Calculated properties

Formula; Symmetry; Theory; Average volume per atom [Å3/atom]
Na4CeNp3N8; R-3m, No. 166; DFT-r2SCAN; 14.9
MgAg6Zn5; Immm, No. 71; DFT-r2SCAN; 15.8